When N vacancy in the vicinity of the a-Si3N4/a-Al2O3 interface (at a depth of 4.1 Å in amorphous Si3N4 from interface 2, 2-fold coordinated by Si) is calculated with HSE06 (remark: one site in one model; a metastable level; the glass itself may hold the carrier; its rebonding leaves an atom further out short of a bond; not converged with the cell's size; this method missed its lab check), the +3/+2 trap level above the valence band edge of amorphous Si3N4 is 0.59 eV, the CTL (+3/+2) depth below the a-Si3N4 CBM is 3.85 eV, the +3/+2 trap level above the valence band edge of amorphous Al2O3 is 2.71 eV and the CTL (+3/+2) depth below the a-Al2O3 CBM is 2.72 eV. When substitutional As on the Si site near the Si3N4 surface covered with SiO2 (z = 1.1 Å into a-SiO2 (z = 0 at interface 2), bonding neighbors: 1 N, 3 O) is calculated with r2SCAN (remark: one site in one model; the same calculation in HSE06 missed its lab check), the +1/0 trap level above the valence band edge of amorphous Si3N4 is 0.11 eV and the 0/-1 trap level above the valence band edge of amorphous Si3N4 is 0.52 eV. We ran HSE06 on an Al vacancy close to the Si3N4/Al0.25Ga0.75N interface for the two polar orientations of Al0.25Ga0.75N (depth 1.4 Å in Al0.25Ga0.75N, interface 2 = N-polar (000-1) Al0.25Ga0.75N meeting Si3N4, 4 N nearest neighbours) (remark: one site in one model; includes a wider rearrangement of the stack; this method missed its lab check) and found that its +1/-1 trap level above the valence band edge of amorphous Si3N4 is 1.51 eV and its CTL (+1/-1) depth below the a-Si3N4 CBM is 2.94 eV.